Calculated properties

Crystal	Functional	Si-L bond length in the reactant (L = leaving ligand, bound through F) [Å]	Total Mayer-Wiberg bond order to the leaving ligand	Reciprocal of the compliance constant of the bond that breaks [N/m]	q_Bader(LG), reactant (LG = leaving group) [e]	Electronic dissociation energy with fragments kept at their geometries in the reactant [kJ mol⁻¹]
the gas-phase reaction SiF2Cl2 → SiFCl2 + F	PBE0-D3(BJ)	1.570	0.67	592	-0.84	639
gas-phase reaction SiF(NMe2)3 → Si(NMe2)3 + F	PBE0-D3(BJ)	1.608	0.62	464	-0.87	667
gas-phase reaction SiF3(OEt) → SiF2(OEt) + F	PBE0-D3(BJ)	1.574	0.68	584	-0.85	667
gas-phase reaction SiHF3 → SiHF2 + F	PBE0-D3(BJ)	1.573	0.69	591	-0.85	666
the gas-phase reaction SiF3(OSiH3) → SiF2(OSiH3) + F	PBE0-D3(BJ)	1.570	0.68	592	-0.84	668
the gas-phase reaction SiF2 → SiF + F	PBE0-D3(BJ)	1.602	0.76	484	-0.87	626